DFT results

wurtzite aluminum nitride (No. 186), substitutional Hf impurity at the Al site, charge -1, spin 1, about Cs symmetry, nucleus: Al with 4 N at 1.90 to 1.94 Å, 2.9 Å from the atom with the most spin, mean of 2 alike / PBEsol on HSE06 geometries (remark: the ground state is unsure) / quadrupole coupling eQVzz/h of ²⁷Al -3.36 MHz / net spin on the atom (in its Voronoi cell) 0.142 electrons